Computed values

At the r²SCAN level, NaAu(IO3)4 (space group C2) shows a hole self-trapping energy of 0.71 eV and a depth of the self-trapped hole's level of 2.02 eV.